Zr2TiAl (Fm-3m)
functional: r²SCAN
remark: doubtful
volume: 20.1 Å³/atom

Al2ZnCuBa2 (#187)
functional: GGA-PBEsol
phonon-limited resistivity at 300 K: 65.0 μΩ cm

GaHgBr4 (#2), in the unit cell of HgGaCl4
functional: r2SCAN+D3(BJ)
mean distance to the nearest neighbour: 2.358 Å
mean distance from the Br site to its first shell of neighbours: 2.386 Å

ordered Ta1.5Nb1.5Pt (#25)
functional: r²SCAN
volume: 17.3 Å³/atom

AgCu3Cl4 (#121), (001)-plane biaxial strain: +1.6%, cell clamped out of plane
functional: r2SCAN+D4
calculated band gap: 0.72 eV

Ga2CuRu (#123)
functional: r²SCAN
density of states within about 0.2 eV of the Fermi level: 0.428 states/eV per atom
mean Fermi velocity: 6.046 10⁵ m/s
elastic constant C11: 278.4 GPa
elastic constant C12: 95.99 GPa
elastic constant C13: 148.5 GPa
elastic constant C33: 243.4 GPa

SnBeGe2P4 (#82)
functional: r2SCAN+D3(BJ)
remark: doubtful: it includes the strain energy of another functional's geometry
formation energy: 0.03 eV/atom

ordered Li2SiSe0.5S2.5 (#1)
functional: HSE06
calculated band gap: 4.30 eV

SnMnSr (#129)
functional: HSE06
net magnetic moment: 0.00 μB/atom

HgCd2SeTe2 (#8)
functional: HSE06
shortest distance from Te to its first shell of neighbours: 2.822 Å
longest distance from Te to its first shell of neighbours: 2.846 Å

PdSr2Ge (#38)
functional: GGA-PBEsol
phonon-limited resistivity at 300 K: 59.6 μΩ cm

Ta2Zr2C3Si (#44)
functional: GGA-PBEsol
volume: 13.2 Å³/atom